DFT results

Calculations on tetragonal U2Cu2As3O (space group No. 129) with optB86b-vdW+U yield a mean density of states in a window of roughly ±0.4 eV centred on E_F of 0.506 states/eV per atom, a spin polarisation in the vicinity of the Fermi level of 79.66 % and a max. atomic spin moment m_s of 2.599 Bohr magnetons.